Task: estimate the r2SCAN+rVV10 result for a short-circuited IrAl(001)/Zn0.67Mg0.33O(0001)/IrAl(001) capacitor with a wurtzite film and Ir-terminated electrodes (8-cation-layer monodomain film, minority cations ordered in zigzag chains, sharp interfaces, CsCl-structure IrAl electrodes strained to the film lattice) (remark: not checked against measurements; the electrode is strained by up to 6.2%).
Answer: mid-film strain along the film normal, referenced to bulk with identical in-plane lattice constants 0.3 %